Simulation summary

## the reaction Ru(PF3)5* → Ru(PF3)4* + PF3* on Ru(0001) precovered with 2.5 I per nm², 1.59 nm² cell
harmonic transition-state theory on r2SCAN+rVV10//rev-vdW-DF2 results
remark: the same calculation in rev-vdW-DF2 missed its lab check on clean surfaces' barriers; the layer has a lower arrangement that the search missed; the search may have missed a lower arrangement of the layer; the saddle is mainly another motion than the bond's breaking; further bonds break past the saddle
common logarithm of the reaction probability per surface collision from the gas phase at 300 °C, layer blocking not included: -1.1

## HCOOH* → HCOO* + H* on Cp-precovered Rh(111) (1.3 Cp/nm²), 1.57 nm² cell
harmonic transition-state theory on RPBE//rev-vdW-DF2 results
remark: any barrier to entering the layer is left out
common logarithm of the reaction probability per surface collision from the gas phase at 300 °C, layer blocking not included: -6.0

## Mo((CH3)3CN)2(N(CH3)2)2* dissociating to Mo((CH3)3CN)2(CH3NCH2)(N(CH3)2)* + H* on Mo(110) with θ(Si) = 14.3 nm⁻², 1.75 nm² cell
harmonic transition-state theory on r2SCAN+rVV10//rev-vdW-DF2 results
remark: the same calculation in rev-vdW-DF2 missed its lab check on clean surfaces' barriers
log10 of the reaction probability per gas-surface collision at 300 °C: -3.4

## reaction Ir(CH2CHCHCH2)(Cp)* → Ir(CH2CHCHCH2)* + (Cp)* on Ir(111) precovered with 5.6 NH per nm², 1.61 nm² cell
harmonic transition-state theory on r2SCAN+rVV10//rev-vdW-DF2 results
remark: the same calculation in rev-vdW-DF2 missed its lab check on clean surfaces' barriers; the layer has a lower arrangement that the search missed; counts from the reactant's rearranged layer; the top may be too high, as its layer is in a higher form than the reactant's; the search may have missed a lower arrangement of the layer; DFT didn't follow the whole path; may be too fast, as any rise to the separated fragments isn't counted
common logarithm of the reaction probability per surface collision from the gas phase at 300 °C, layer blocking not included: -16.5